[LAK with a full core hole on r²SCAN geometries] amorphous mixed oxide of indium, gallium and zinc in the atomic proportions 5:1:6, O atom (neighbours Zn at 1.95 Å (which has 4 O), Zn at 2.03 Å (4 O), Zn at 2.10 Å (4 O), In at 2.12 Å (4 O); 2.12 Å from the defect) at an O vacancy (charge +2; the missing O was bonded to 2 In and 2 Zn; nearest metals Zn at 2.0 Å, Zn at 2.4 Å, In at 2.4 Å, In at 2.7 Å and Zn at 3.0 Å) (remark: such values missed their lab check; a learned potential made the glass): shift of the onset of the O K-edge absorption (relative to the same atom without the defect) = -0.06 eV, shift of the centroid of the O K-edge absorption (relative to the same atom without the defect) = -0.11 eV
[LAK with a full core hole on r²SCAN geometries] amorphous In-Ga-Zn oxide (In:Ga:Zn = 1:1:4), hydroxyl's O at interstitial H (charge +1) (remark: such values missed their lab check; a learned potential made the glass; some sites include a lasting rearrangement of the glass): shift of the onset of the O K-edge absorption (relative to the same atom without the defect, mean over the 3 sites where it's bonded to 1 Ga and 2 Zn) = 1.85 eV, shift of the onset of the O K-edge absorption (relative to the same atom without the defect, mean over the 4 sites where it's bonded to 1 In and 2 Zn) = 2.06 eV, shift of the onset of the O K-edge absorption (relative to the same atom without the defect, mean over the 3 sites where it's bonded to 3 Zn) = 1.95 eV, shift of the centroid of the O K-edge absorption (relative to the same atom without the defect, mean over 15 sites) = 0.99 eV, shift of the centroid of the O K-edge absorption (relative to the same atom without the defect, lowest of 15 sites) = 0.46 eV, shift of the centroid of the O K-edge absorption (relative to the same atom without the defect, highest of 15 sites) = 1.51 eV
[r²SCAN with half a core hole] Ga2O3 in the amorphous phase, O atom (neighbours Ga at 1.84 Å (which has 4 O), Ga at 1.96 Å (5 O), Ga at 2.04 Å (4 O); 2.48 Å from the defect) at an O vacancy (charge 0; the missing O was bonded to 3 Ga; nearest metals Ga at 1.4 Å, Ga at 1.6 Å, Ga at 2.1 Å, Ga at 3.0 Å and Ga at 3.4 Å) (remark: such values missed their lab check; a learned potential made the glass): shift of the onset of the O K-edge absorption (relative to the same atom without the defect) = -0.76 eV, shift of the centroid of the O K-edge absorption (relative to the same atom without the defect) = -0.42 eV
[r²SCAN with a full core hole] InGaZnO4 quenched into the amorphous state at 3 K ps⁻¹, O atom (neighbours Ga at 1.86 Å (which has 4 O), Zn at 2.02 Å (4 O), Zn at 2.08 Å (4 O), Zn at 2.17 Å (4 O); 2.56 Å from the defect) at an O vacancy (charge +2; the missing O was bonded to 1 In and 2 Ga; nearest metals Ga at 2.4 Å, Zn at 2.7 Å, Ga at 2.7 Å, In at 2.8 Å and Zn at 2.8 Å) (remark: such values missed their lab check; a learned potential made the glass): shift of the onset of the O K-edge absorption (relative to the same atom without the defect) = -0.39 eV, shift of the centroid of the O K-edge absorption (relative to the same atom without the defect) = -0.06 eV
[LAK with a full core hole on r²SCAN geometries] amorphous In-Ga mixed oxide with a molar In-to-Ga ratio of 1:1, O atom (of a hydroxyl; neighbours Ga at 1.90 Å (which has 4 O), In at 2.28 Å (6 O), In at 2.56 Å (7 O); H at 0.979 Å; 0.98 Å from the defect) at interstitial H (charge +1; as a hydroxyl; nearest metals Ga at 2.4 Å, In at 2.7 Å, Ga at 3.0 Å, Ga at 3.0 Å and In at 3.1 Å) (remark: such values missed their lab check; a learned potential made the glass): shift of the onset of the O K-edge absorption (relative to the same atom without the defect) = 1.86 eV, shift of the centroid of the O K-edge absorption (relative to the same atom without the defect) = 1.25 eV
[LAK with a full core hole on r²SCAN geometries] amorphous mixed oxide of indium, gallium and zinc in the atomic proportions 2:1:2, O atom (neighbours Ga at 1.83 Å (which has 4 O), Ga at 1.86 Å (5 O), Zn at 2.11 Å (5 O); 3.39 Å from the defect) at an O vacancy (charge 0; the missing O was bonded to 2 In and 2 Zn; nearest metals In at 2.0 Å, In at 2.2 Å, Zn at 2.6 Å, Zn at 3.1 Å and In at 3.7 Å) (remark: such values missed their lab check; a learned potential made the glass; it may ionize in a larger cell): shift of the onset of the O K-edge absorption (relative to the same atom without the defect) = 0.10 eV, shift of the centroid of the O K-edge absorption (relative to the same atom without the defect) = 0.14 eV
[LAK with a full core hole on r²SCAN geometries] amorphous In-Zn mixed oxide with a molar In-to-Zn ratio of 1:3, O atom (neighbours Zn at 1.89 Å (which has 4 O), Zn at 1.98 Å (5 O), In at 2.13 Å (6 O), In at 2.22 Å (4 O); 3.19 Å from the defect) at an O vacancy (charge 0; the missing O was bonded to 2 In and 2 Zn; nearest metals Zn at 1.5 Å, In at 1.9 Å, In at 2.4 Å, Zn at 2.6 Å and Zn at 3.0 Å) (remark: such values missed their lab check; a learned potential made the glass; it may ionize in a larger cell; includes a lasting rearrangement of the glass): shift of the onset of the O K-edge absorption (relative to the same atom without the defect) = -0.21 eV, shift of the centroid of the O K-edge absorption (relative to the same atom without the defect) = 0.10 eV
[r²SCAN with a full core hole] In2O3 in the amorphous phase, O atom (of a hydroxyl; neighbours In at 2.16 Å (which has 5 O), In at 2.33 Å (5 O), In at 2.34 Å (6 O); H at 0.967 Å; 0.97 Å from the defect) at interstitial H (charge +1; as a hydroxyl; nearest metals In at 2.7 Å, In at 2.7 Å, In at 2.7 Å, In at 2.8 Å and In at 2.9 Å) (remark: such values missed their lab check; a learned potential made the glass): shift of the onset of the O K-edge absorption (relative to the same atom without the defect) = 2.52 eV, shift of the centroid of the O K-edge absorption (relative to the same atom without the defect) = 0.91 eV
[r²SCAN with a full core hole] amorphous mixed oxide of indium, gallium and zinc in the atomic proportions 1:3:6, O atom (neighbours Zn at 1.90 Å (which has 3 O), Zn at 1.96 Å (4 O), Zn at 1.97 Å (4 O), Zn at 2.00 Å (4 O); 2.68 Å from the defect) at an O vacancy (charge +2; the missing O was bonded to 1 In and 2 Zn; nearest metals In at 2.1 Å, Zn at 2.3 Å, Zn at 3.0 Å, Ga at 3.3 Å and Zn at 3.4 Å) (remark: such values missed their lab check; a learned potential made the glass): shift of the onset of the O K-edge absorption (relative to the same atom without the defect) = -0.17 eV, shift of the centroid of the O K-edge absorption (relative to the same atom without the defect) = -0.17 eV
[r²SCAN with a full core hole] amorphous mixed oxide of indium, gallium and zinc in the atomic proportions 5:1:3, O atom (neighbours Ga at 1.86 Å (which has 4 O), Zn at 1.98 Å (4 O), In at 2.19 Å (6 O), In at 2.21 Å (5 O); 3.99 Å from the defect) at an O vacancy (charge 0; the missing O was bonded to 3 In and 1 Zn; nearest metals In at 1.7 Å, In at 1.9 Å, Zn at 2.2 Å, In at 2.7 Å and In at 3.5 Å) (remark: such values missed their lab check; a learned potential made the glass): shift of the onset of the O K-edge absorption (relative to the same atom without the defect) = 0.17 eV, shift of the centroid of the O K-edge absorption (relative to the same atom without the defect) = -0.24 eV
[LAK with a full core hole on r²SCAN geometries] amorphous In-Ga-Zn oxide (In:Ga:Zn = 4:2:3), O atom (of a hydroxyl; neighbours Zn at 1.94 Å (which has 5 O), In at 2.11 Å (5 O); H at 1.017 Å; 1.02 Å from the defect) at interstitial H (charge +1; as a hydroxyl; nearest metals Zn at 2.3 Å, In at 2.4 Å, Ga at 2.5 Å, Zn at 2.7 Å and In at 3.0 Å) (remark: such values missed their lab check; a learned potential made the glass; includes a lasting rearrangement of the glass): shift of the onset of the O K-edge absorption (relative to the same atom without the defect) = 1.04 eV, shift of the centroid of the O K-edge absorption (relative to the same atom without the defect) = 1.03 eV
[r²SCAN with half a core hole] amorphous mixed oxide of indium, gallium and zinc in the atomic proportions 2:1:1, O atom (neighbours Ga at 1.84 Å (which has 3 O), In at 2.13 Å (6 O), In at 2.15 Å (6 O); 3.07 Å from the defect) at an O vacancy (charge 0; the missing O was bonded to 1 In, 1 Ga and 1 Zn; nearest metals Zn at 1.5 Å, Ga at 1.7 Å, In at 2.1 Å, Ga at 2.9 Å and Zn at 3.5 Å) (remark: such values missed their lab check; a learned potential made the glass): shift of the onset of the O K-edge absorption (relative to the same atom without the defect) = -0.48 eV, shift of the centroid of the O K-edge absorption (relative to the same atom without the defect) = 0.13 eV
[r²SCAN with half a core hole] amorphous In-Ga-Zn oxide (In:Ga:Zn = 10:1:1), O atom (of a hydroxyl; neighbours Zn at 2.12 Å (which has 4 O), In at 2.19 Å (5 O), In at 2.20 Å (6 O); H at 0.982 Å; 0.98 Å from the defect) at interstitial H (charge +1; as a hydroxyl; nearest metals In at 2.5 Å, In at 2.6 Å, Zn at 2.8 Å, In at 3.1 Å and Ga at 3.3 Å) (remark: such values missed their lab check; a learned potential made the glass): shift of the onset of the O K-edge absorption (relative to the same atom without the defect) = 2.52 eV, shift of the centroid of the O K-edge absorption (relative to the same atom without the defect) = 1.38 eV
[r²SCAN with half a core hole] amorphous mixed oxide of indium, gallium and zinc in the atomic proportions 3:1:1, O atom (neighbours Ga at 1.87 Å (which has 4 O), Ga at 1.91 Å (4 O), In at 2.22 Å (6 O), In at 2.46 Å (6 O); 2.22 Å from the defect) at an O vacancy (charge +2; the missing O was bonded to 1 In and 2 Ga; nearest metals Ga at 2.0 Å, In at 2.1 Å, Ga at 2.3 Å, Zn at 2.7 Å and In at 3.4 Å) (remark: such values missed their lab check; a learned potential made the glass): shift of the onset of the O K-edge absorption (relative to the same atom without the defect) = 0.07 eV, shift of the centroid of the O K-edge absorption (relative to the same atom without the defect) = -0.09 eV
[LAK with a full core hole on r²SCAN geometries] amorphous mixed oxide of indium, gallium and zinc in the atomic proportions 4:1:1, O atom (neighbours In at 2.06 Å (which has 5 O), In at 2.13 Å (5 O), In at 2.21 Å (5 O), In at 2.45 Å (5 O); 2.4 Å from the defect) at an O vacancy (charge +2; the missing O was bonded to 2 In and 2 Ga; nearest metals Ga at 2.2 Å, In at 2.3 Å, In at 2.5 Å, Ga at 2.8 Å and Zn at 3.3 Å) (remark: such values missed their lab check; a learned potential made the glass; includes a lasting rearrangement of the glass): shift of the onset of the O K-edge absorption (relative to the same atom without the defect) = 0.08 eV, shift of the centroid of the O K-edge absorption (relative to the same atom without the defect) = -0.12 eV
[LAK with a full core hole on r²SCAN geometries] amorphous mixed oxide of indium, gallium and zinc in the atomic proportions 3:1:2, O atom (neighbours In at 2.05 Å (which has 5 O), In at 2.08 Å (5 O), In at 2.20 Å (6 O); 2.98 Å from the defect) at an O vacancy (charge +2; the missing O was bonded to 1 In, 1 Ga and 2 Zn; nearest metals Zn at 2.0 Å, Zn at 2.3 Å, In at 2.6 Å, Ga at 2.6 Å and In at 3.3 Å) (remark: such values missed their lab check; a learned potential made the glass): shift of the onset of the O K-edge absorption (relative to the same atom without the defect) = -0.50 eV, shift of the centroid of the O K-edge absorption (relative to the same atom without the defect) = 0.04 eV